First-principles data

tetragonal ordered Mg0.5Hg0.5GeAs2 [I-4], +2.4% strain along [001], no Poisson relaxation by DFT (PBEsol) → lowest optical phonon at the zone centre (negative if imaginary) 39.65 cm⁻¹
tetragonal RhCo3Al4 [P4/mmm] by DFT (r2SCAN) → lowest optical phonon at the zone centre (negative if imaginary) 120.7 cm⁻¹
ZrV3C4 [Pmm2], on the lattice of TiV3C4 by GFN1-xTB (tight binding) → lowest optical phonon at the zone centre (negative if imaginary) 50.72 cm⁻¹
SrAuP [P63/mmc] by DFT (PBEsol) → lowest optical phonon at the zone centre (negative if imaginary) 59.76 cm⁻¹